DFT results

HSE06 hybrid DFT gives CuLi2 (space group I4/mmm) (in the unit cell of Ag2Cu) (remark: without LO-TO splitting) a highest zone-center phonon frequency of 321 cm⁻¹.
PET-MAD-S 1.6+D3(BJ) (machine-learned potential) predicts that ZnHgCd2Te4 (space group P3m1) has a formation energy of -0.44 eV per atom.